First-principles data

Task: estimate the r²SCAN result for Ag3LaBa2O7 in Pmmm.
Answer: DOS near EF (about ±0.4 eV) 0.181 states/eV per atom

Task: estimate the GGA-PBEsol result for a neutral B interstitial in InC in Fm-3m (32-atom cell).
Answer: DOS near EF (about ±0.4 eV) 0.477 states/eV per atom

Q: What does LDA give for RuCoSi4 in P4/mmm?
A: The DOS near EF (about ±0.4 eV) is 0.419 states/eV per atom.

Task: estimate the r²SCAN result for WGe2 in Immm (under +0.8% of biaxial strain in the (100) plane).
Answer: DOS near EF (about ±0.4 eV) 0.255 states/eV per atom